Within r2SCAN+rVV10, CsNaLa2O4 [P21/m] is found to have a G of 28.6 GPa and an elastic modulus of 75.3 GPa.
Al4 Ni1 Sr1 [Cmcm, no. 63] was studied in r2SCAN, where its bulk modulus equals 72 GPa.